{"compound": "Heusler InNi2U", "method": "DFT (r2SCAN)", "density of electronic states at ε_F [per eV per atom]": 1.21}
{"compound": "PtSr3LiO6", "space_group": "R-3c, rhombohedral", "method": "DFT (r2SCAN)", "magnitude of the Sr quadrupole coupling constant [MHz]": 29.8, "highest nuclear quadrupole resonance frequency of strontium [MHz]": 4.59, "zz component of the O electric-field-gradient tensor in its principal axis system [×10²¹ V/m²]": 10.7, "electric field gradient asymmetry η at the oxygen nucleus": 0.04, "magnitude of the O quadrupole coupling constant [MHz]": 6.63, "highest nuclear quadrupole resonance frequency of oxygen [MHz]": 1.99}
{"compound": "Ac2ZnCrO6", "space_group": "P4/mmm", "method": "r2SCAN+U", "formation energy [eV atom⁻¹]": -2.91}
{"compound": "TaRb2Cl4F2", "space_group": "C2/m, monoclinic", "method": "hybrid DFT (HSE06)", "max. abs. magnetic moment per Ta atom (within atomic spheres) [μ_B]": 0.34}
{"compound": "Y(OH)2Cl", "space_group": "P21/m", "method": "hybrid DFT (HSE06)", "computed lowest direct bandgap [eV]": 6.20, "computed fundamental gap including spin–orbit effects [eV]": 6.19}
{"compound": "inverse spinel Mg2TiO4", "space_group": "Imma", "method": "DFT (r2SCAN)", "conduction-band effective mass [m_e]": 1.80}
{"compound": "SnInNb3", "space_group": "P2_1/m, monoclinic", "system": "Sn-119 Moessbauer spectrometry", "method": "DFT (r2SCAN)", "isomer shift at Sn nuclei (CaSnO3 or SnO2 standard) [mm/s]": 1.66, "ΔE_Q(Sn) [mm/s]": 1.20, "zz component of the Sn electric-field-gradient tensor in its principal axis system [×10²¹ V/m²]": -12.7, "electric field gradient asymmetry η at the tin nucleus": 0.94}
{"compound": "Zr2Zn3Ga3", "space_group": "Pmmm", "method": "DFT (r2SCAN)", "bulk resistivity times mean free path along the axis where the product is largest [×10⁻¹⁶ Ω m²]": 19.9}